DFT results

Sn6SiC (No. 156) by PET-OMat-S (machine-learned potential) (remark: without LO-TO splitting) → highest zone-center phonon frequency 494 cm-1
MgCu4Sn (No. 216) by DFT (LDA) (remark: without LO-TO splitting) → highest zone-center phonon frequency 355 cm-1